DFT results

| Crystal | Case | Method | ²⁷Al C_Q [MHz] | Voronoi spin population of the atom [electrons] |
|---|---|---|---|---|
| alpha-alumina | Mg substitutional on Al next to a N substitutional on O, charge +3, spin 1/2, about C1 symmetry, nucleus: Al with 5 O at 1.73 to 1.92 Å, 2.34 Å from the atom with the most spin | DD-PBE0 on HSE06 geometries | -5.48 | 0.009 |
| AlN (aluminum nitride) | Hf substitutional on Al next to a Sc substitutional on Al, charge -1, spin 1, about Cs symmetry, nucleus: Al with 4 N at 1.80 to 1.91 Å, 3.2 Å from the atom with the most spin, mean of 2 alike | r2SCAN on HSE06 geometries | -4.42 | 0.013 |